atomic O adsorbed on α-cristobalite SiO2(101) with 4.9 OCH3 per nm² (coverage 0.61 per nm², reacted: OH (with H from the surface, on C)) was studied in r2SCAN+rVV10, where its shortest bond from adsorbate O to surface C equals 1.38 Å, its shortest bond from adsorbate O to surface H equals 0.98 Å and its shortest hydrogen bond (O-H···O, from the adsorbate's H to the acceptor) equals 1.80 Å.